First-principles data

formula & symmetry & case & theory & remark & result \\
\hline
α-Al2O3 & R-3c & Zr on Al's site next to interstitial H, charge -2, spin 1, about C3 symmetry, nucleus: Zr with 1 H at 1.78 Å and 6 O at 2.15 to 2.26 Å, part of the defect and with the most spin & PBEsol on HSE06 geometries & hardly checked against measurements for such a metal; not a gapped ground state in this method; the orbital term is left out, and may be large; the isotropic part lacks core polarization & Zr-91 spin-dipolar hyperfine constant A_dip (A∥ = A_iso + 2A_dip) 7.76 MHz \\
antimony(III) telluride & R-3m & tetradymite structure, stretched along [2-1-10] under uniaxial stress & HSE06 on r2SCAN+rVV10 geometries & the same calculation in r2SCAN+rVV10 missed its lab check; a rough estimate, from a coarse k-mesh; in r2SCAN+rVV10 an instability sets in before the peak & σ_ideal in tension, estimated at r2SCAN+rVV10's strain of maximum stress 7.71 GPa \\